Calculated properties

| Compound | Symmetry | Method | Remark | Energy of mixing from Rb2KAsF6 and Rb2KAsCl6 in the Fm-3m structure [meV/atom] |
|---|---|---|---|---|
| Rb₂KAsClF₅ | I4mm, No. 107 | DFT (r2SCAN) | doubtful: the cell and its end members may not have kept one structure | -36.62 |